Simulation summary

SevenNet-l3i5 (machine-learned potential) predicts that a Zn substitutional on Ga in A15 Nb3Ga in Pm-3n, no. 223 (1/8 substitution) has an energy of substitution of 0.58 eV.
r2SCAN predicts that a Sb substitutional on Ti (site 1 of 2) in Ti5SiN8 in I-4, no. 82 (1/10 substitution) (remark: doubtful) has a mean distance between the dopant and its 4 nearest neighbours of 1.973 Å.
PBE predicts that MgHg3Ge2Se8 in C2, no. 5 has a mean atomic volume of 27.9 Å³ per atom.
RPBE gives a neutral missing Al atom (site 1 of 3) in GaAl3O6 in Cm, no. 8 (30-atom supercell) a net magnetic moment of the simulation cell (spin only) of 3 Bohr magnetons and a max. atomic spin moment ms of 0.639 Bohr magnetons.
MACE-MPA-0 (machine-learned potential) predicts that Mg2ZnCuO4 in Pm has a mean atomic volume of 12.7 Å³ per atom.
PBEsol predicts that anti-CdCl2-type Cs2O (11-20) in R-3m, no. 166 (14.4 Å slab) has a surface energy of 0.21 J/m2.
optB88-vdW predicts that a neutral Mo vacancy (site 1 of 2) in TaWMo2Se8 in Pmm2 (24-atom cell, from the pure elements) (remark: doubtful: it includes the strain energy of another functional's geometry) has a ΔEf of 3.49 eV.
PBEsol gives a neutral missing Mg atom (site 3 of 3) in Mg5ZnO6 in Cmmm, no. 65 (24-atom supercell) (remark: doubtful: the moment doesn't fit the electron count, so bands are partly filled on this k-mesh) a net magnetic moment of the simulation cell (spin only) of 1.107 Bohr magnetons and a max. atomic spin moment ms of 0.133 Bohr magnetons.
LDA gives TiTaSi4 (110) in F222, no. 22 (8.2 Å slab) a DOS within ~0.2 eV of EF of 0.534 states/eV per atom.
PW91 gives Heusler TiCo2Mn (110) (6.2 Å slab) a DOS within ~0.2 eV of EF of 0.935 states/eV per atom, a spin polarization near EF of -5.55 % and a max. atomic spin moment ms of 3.387 Bohr magnetons.
r2SCAN gives Cs3KCl2I2 in I4/mmm, no. 139 a mean atomic volume of 49.5 Å³ per atom.
PBE gives LiAsSe2 (110) in C2/m, no. 12 (16.2 Å slab) a valence band maximum below the vacuum level of 4.99 eV.